Crystal; Space group; System; Theory; Remark; Result
InGaZnO4; P2/m; Sn on In's site next to interstitial O, with its cations ordered, on the In site with 6 O neighbours at a mean 2.19 Å, net spin 1 μB at charge 0 and 0 μB at charge -1; r2SCAN meta-GGA; "one charge is never the lowest (negative U); a lower electronic state was found; it has rearranged away from the named sites; the pair isn't bound at some charges; the carrier changes its orbital on the way; one vibration describes it poorly; such barriers missed their lab check, and real ones can be far lower"; classical capture barrier from the configuration-coordinate curves (electron capture at charge 0) 0.38 eV
beta-trisilicon tetranitride; -; Ge_Si-Ge_Si associate, total magnetization (μB): 0 for q = 0, 1 for q = -1; DD-r2SCAN; "one charge is never the lowest (negative U); the pair isn't bound at some charges; the carrier changes its orbital on the way; from an extrapolated curve; such barriers missed their lab check, and real ones can be far lower"; "classical capture barrier from the configuration-coordinate curves (electron capture at charge 0) 0.11 eV; Marcus capture barrier (electron capture at charge 0) 0.12 eV"
alpha-aluminium oxide; R-3c; Y_Al-V_O associate, total magnetization (μB): 0 for q = 0, 1 for q = -1; HISS; such barriers missed their lab check, and real ones can be far lower; "classical capture barrier from the configuration-coordinate curves (electron capture at charge 0) 0.04 eV; Marcus capture barrier (electron capture at charge 0) 0.04 eV"
4H-carborundum; -; Si_C-O_i associate, quasi-cubic C site, spin moment 1 μB in charge state +1 and 0 μB in charge state 0; DD-r2SCAN; "one charge is never the lowest (negative U); such barriers missed their lab check, and real ones can be far lower"; "classical capture barrier from the configuration-coordinate curves (electron capture at charge +1) 0.73 eV; Marcus capture barrier (electron capture at charge +1) 0.65 eV; Marcus capture barrier (hole capture at charge 0) 0.06 eV"